Simulation summary

We ran r2SCAN on TiNb<sub>3</sub>N<sub>4</sub>(111) surface (Pm-3m) (TiNb<sub>3</sub>-terminated, with 4 N beneath) and found that its workfunction is 4.87 eV. We ran r2SCAN on Ti<sub>2</sub>NiIr(111) surface (Fm-3m) (Ti-terminated, with Ir beneath) and found that its workfunction is 2.96 eV. We ran r2SCAN on BaZnSn<sub>2</sub>(010) surface (Cmcm) (Ba-terminated, with Sn beneath) and found that its workfunction is 1.78 eV. We ran r2SCAN on the (001) surface of Zr4Co3Rh (Pm) (ending in Co over Zr) and found that its workfunction is 4.11 eV. We ran r2SCAN on Hf<sub>4</sub>C<sub>3</sub>N(10-11) surface (R-3m) (Hf-terminated, with C, Hf, C, Hf and C beneath) and found that its workfunction is 4.32 eV. We ran r2SCAN on the (010) surface of Y3Mg2Ir2PtZn (Amm2) (ending in Y over Ir) and found that its workfunction is 3.13 eV. We ran r2SCAN on half-Heusler TiIrSb(100) surface (terminated by half a layer of Ir, with TiSb beneath) and found that its workfunction is 3.97 eV. We ran r2SCAN on MgMnPd<sub>6</sub>(001) surface (I4mm) (terminated by 2 Pd, with MnPd beneath) and found that its workfunction is 4.90 eV. We ran r2SCAN on Ta<sub>2</sub>S<sub>3</sub>(20-1) surface (P2<sub>1</sub>/m) (S-terminated, with half a layer of S, half a layer of Ta and 2 Ta beneath) and found that its workfunction is 4.80 eV. When ω-Hf(10-10) surface (Hf-terminated, with Hf beneath) is calculated with r2SCAN, the workfunction is 3.32 eV. In the lab, Hf (P63/mmc) shows a work function of 3.9 eV (commercially pure, 0.2-3% Zr). When MnCo<sub>2</sub>Ga<sub>3</sub>(001) surface (P4/mmm) (terminated by half a layer of Mn, with Ga beneath) is calculated with r2SCAN, the workfunction is 3.75 eV. When CaCu(100) surface (P2<sub>1</sub>/m) (CaCu-terminated, with CaCu beneath) is calculated with r2SCAN, the workfunction is 2.71 eV. We ran r2SCAN on Fe<sub>13</sub>Ge<sub>3</sub>(110) surface (Pm-3m) (Fe<sub>6</sub>Ge<sub>2</sub>-terminated, with Fe<sub>7</sub>Ge beneath) and found that its workfunction is 4.59 eV. When Cd<sub>2</sub>Sn<sub>2</sub>Sb<sub>3</sub>P(001) surface (C2) (terminated by half a layer of Cd, with Sb beneath) is calculated with r²SCAN+rVV10, the workfunction is 4.47 eV. When Ba<sub>2</sub>CaPt<sub>7</sub>B<sub>2</sub>(0001) surface (R-3m) (Pt-terminated, with Ba beneath) is calculated with r2SCAN, the workfunction is 2.89 eV. When Ho<sub>2</sub>Zn<sub>17</sub>(0001) surface (R-3m) (Zn-terminated, with 3 Zn beneath) is calculated with r2SCAN, the workfunction is 4.42 eV.